Relaxed structures from a DFT study of the aqueous cleavage of the Si-N bond of Si(NH2)3-NH2 (a cluster model of silicon nitride) by acid hydrolysis with H3O⁺; 3 further explicit waters

They can include metastable forms and fragments. Learned potentials proposed many of the starting structures.

An intermediate (17 H, 4 N, 4 O and 1 Si atoms, charge +1, singlet), relaxed in B3LYP-D4 in a continuum of water:
26
pbc="F F F"
N 1.316 -2.377 0.564
Si 0.863 -0.693 -0.364
N 2.272 -0.84 -1.331
N 0.402 0.995 -1.275
N -0.703 -1.351 -0.801
O -2.006 2.124 0.101
O 0.935 0.036 1.129
O -2.661 -0.374 0.938
O 0.244 2.68 1.535
H 1.385 -3.19 -0.058
H 2.212 -2.304 1.055
H -0.806 -2.366 -0.803
H 2.523 -0.191 -2.072
H 0.292 0.875 -2.287
H 1.129 1.707 -1.149
H -1.137 -0.995 -1.652
H -1.94 -0.785 0.379
H -2.773 2.678 -0.105
H 0.619 -2.611 1.278
H -2.363 1.266 0.45
H -0.646 2.623 1.11
H 2.912 -1.627 -1.29
H -2.386 -0.522 1.855
H 0.722 0.99 1.245
H 0.069 2.837 2.475
H -0.476 1.414 -0.928
